Crystal  Space group  Case  Method  Remark  Result
gaseous ScCp2Cl  -  10 Pa in 100 Pa N2  ωB97M(2)//PBE0-D3(BJ)  not checked against measurements  common logarithm of the equilibrium monomer content at 100 °C, as a fraction of formula units -4.2; common logarithm of the equilibrium monomer content at 200 °C, as a fraction of formula units -1.6; common logarithm of the equilibrium monomer content at 300 °C, as a fraction of formula units -0.1; common logarithm of the equilibrium monomer content at 400 °C, as a fraction of formula units 0.0
dissociation of adsorbed MoO2Br into MoOBr* and O* on Si-terminated t-MoSi2(112) (tetragonal)  -  -  r²SCAN+rVV10//rev-vdW-DF2  the same calculation in rev-vdW-DF2 missed its lab check; the surface itself rearranges  activation energy (E_a) relative to the adsorbed reactant state 1.06 eV
F5Nb2  Im-3m  -  RPBE//rev-vdW-DF2  has imaginary modes; open d shells are described poorly without a U; only collinear orders in a small cell were searched  total magnetic moment per formula unit 0.33 μ_B; highest magnetic moment on any atom 0.12 μ_B
a-ZrO2 on a-Al2O3  -  Al atom (bonded to 5 O at 1.79 to 2.04 Å; 1.7 Å from the defect's centre; 2.0 Å into the amorphous Al2O3 from the interface) at an O vacancy (charge +2; 0.3 Å into the amorphous Al2O3 from the interface) in a stack  PBEsol ΔSCF on HSE06 geometries  atoms' shifts narrowly missed their lab check; one small model of the interface; includes a wider rearrangement of the stack; atoms move off their sites; the defect has rebonded away from its first site; the frozen core made Al's shifts 12% off in test molecules; not converged with the cell's size  ΔE_B(Al 2p) relative to the same atom in the defect-free system 0.33 eV; Al 2p ΔBE, initial-state part (with defect minus without, same atom) 0.34 eV
perovskite polymorph of CaZrO3  -  biaxially strained (111) film, ε = +2%, space group P21/c  HSE06 on r²SCAN+rVV10 geometries  not checked against measurements  theoretical VBM–CBM gap 5.63 eV
gas-phase dissociative electron attachment e⁻ + GaF3(SMe2) → GaF3⁻ + Me2S  -  -  r²SCAN-D4//ωB97X-D3(BJ)  not checked against measurements  0 K thermochemical limit for the reaction -0.52 eV
silanol-terminated SiO2(101) in the α-cristobalite structure, α_OH = 4.9 OH/nm² (single silanols only)  -  reaction O-Mo(NtBu)2(NMe2)* + H2O → O-Mo(NtBu)2(OH)* + HNMe2 (co-reactant's ligand exchange; following O-H* + Mo(NtBu)2(NMe2)2 → O-Mo(NtBu)2(NMe2)* + HNMe2; the grafted Mo is bonded to one O of the surface), cell cross-section 1.63 nm² parallel to the surface  RPBE//r²SCAN+rVV10  r2SCAN+rVV10 missed its lab check on barriers  transition-state energy relative to the adsorbed state 0.77 eV; apparent activation energy (TS relative to the separated reactants) 0.48 eV; activation energy of the reverse reaction starting from the adsorbed products 0.57 eV; overall reaction barrier, maximum energy rise from any state to a subsequent state, including product desorption 0.77 eV
solid Ta(C5H15N2Si)2(C7H7)(NtBu) (C5H15N2Si has SMILES CN(C)[N-][Si](C)(C)C, C7H7 has SMILES [CH2-]c1ccccc1)  -  molecular solid, P21/c, 4 f.u. per primitive cell  rev-vdW-DF2  this method missed its lab check on differences between like compounds; this functional's sublimation energies depend on the pseudopotentials  electronic energy change on sublimation (no vibrational terms) 148.1 kJ/mol; sublimation enthalpy at 298 K from the static energy with a −2RT correction 143.2 kJ/mol; cohesive energy of the crystal relative to unrelaxed molecules 154.3 kJ/mol; ΔE_intra (crystal conformation → relaxed gas-phase conformation) -6.2 kJ/mol